* Al₃Zr₃Si₂C₄ [P3̄m1], at the lattice parameters of Ti₃Al₃Si₂C₄: mBEEF density of states within about 0.4 eV of the Fermi level 0.238 states/eV per atom
* ordered Ge₀.₅Si₅.₅C [R3m], uniaxially strained by -2.4% along [0001]: OFR2 density of states within about 0.4 eV of the Fermi level 0.085 states/eV per atom
* Sn₂AlAg₃Sr₆ [C2], uniaxially strained by +2% along [001]: HSE06 density of states within about 0.4 eV of the Fermi level 0.530 states/eV per atom, energy relative to the unstrained cell 1.946 meV/atom, uniaxial stress, positive in tension 0.898 GPa
* MoV [Pm3̄m], superlattice period 1 + 1: revTPSS density of states within about 0.4 eV of the Fermi level 0.838 states/eV per atom, Drude plasma energy (mean over directions) 7.895 eV, resistivity times mean free path, ρλ (mean over directions) 6.070 10⁻¹⁶ Ω m²
* ordered CdCuAs₀.₇₅P₀.₂₅ [I4mm]: vdW-DF3-opt2 density of states within about 0.4 eV of the Fermi level 0.282 states/eV per atom
* WTaGeSi₃ [P4mm]: HSEsol density of states within about 0.4 eV of the Fermi level 0.181 states/eV per atom
* Zn₂Au₈ScHf [P1̄], pressurized to 4.5 GPa: vdW-DF-cx density of states within about 0.4 eV of the Fermi level 0.338 states/eV per atom
* SnNi₄Ag [F4̄3m]: r2SCAN+rVV10 density of states within about 0.4 eV of the Fermi level 1.024 states/eV per atom